compound, case, functional, remark, O-projected weight of the valence band edge, Ti contribution to the conduction band minimum
perovskite (CaTiO3)_8 cell with 1 O missing and Na occupying 2 of the Ca positions, "relaxed to zero stress, lowest-energy configuration sampled, SG P1", r2SCAN+rVV10, not checked against measurements, 0.96, 0.95